DFT results

Formula, Space group, Case, Functional, Remark, Result
Pb3Ti5, P63/mcm, uniaxial strain ε = -1.2% along [0001], PBEsol, -, volume 19.3 Å³/atom
AlAuTi, P63/mmc, -1.5% (10-10) biaxial strain, LDA+SOC, -, density of states within about 0.2 eV of the Fermi level 0.904 states/eV per atom
Ca4PdS6, R-3c, -, PBEsol, -, shear modulus (Hill average) 22.62 GPa; Young's modulus (Hill average) 58.94 GPa; elastic constant C11 84.33 GPa; elastic constant C12 38.76 GPa; elastic constant C13 27.76 GPa
SnZrSe2S2, P-4, +1.6% (110) biaxial strain, vdW-DF-C09, -, "energy relative to the unstrained cell 1.921 meV/atom; mean in-plane stress, positive in tension 0.709 GPa"
Ba4Mg3Cd, P4/mmm, -, r²SCAN, -, elastic constant C33 23.32 GPa; elastic constant C44 17.66 GPa; Poisson's ratio (Hill average) 0.255; longitudinal speed of sound in a polycrystal 2.913 km/s; transverse speed of sound in a polycrystal 1.671 km/s; elastic Debye temperature 160.5 K
Ru2BaAsP, I4mm, -, HSE06, -, lowest optical phonon at the zone centre (negative if imaginary) 76.75 cm⁻¹
Sr3BiO6, R-3, -1% uniaxial strain along [0001], PBEsol, "doubtful: the average over energy may be far from the value at the Fermi level itself, and can even change the other way", density of states within about 0.2 eV of the Fermi level 1.165 states/eV per atom
Al3Ag4, I4mm, "biaxially strained by +2.4% in the (001) plane, cell otherwise fixed", r²SCAN, doubtful, density of states within about 0.2 eV of the Fermi level 0.394 states/eV per atom
ZnCdBeSe3, Imm2, -, HSE06, -, theoretical band gap 2.43 eV
Co5Ru4, I4/mmm, -, LDA, doubtful: it includes the strain energy of another functional's geometry, formation energy 0.20 eV/atom
Ru7Al3, C2/m, at 8 GPa, r²SCAN, -, longest distance from Ru to its first shell of neighbours 3.077 Å; change in volume -2.893 %
ZnNb4, Fmmm, in the Nb4Au lattice, PBEsol, -, density of states within about 0.2 eV of the Fermi level 0.939 states/eV per atom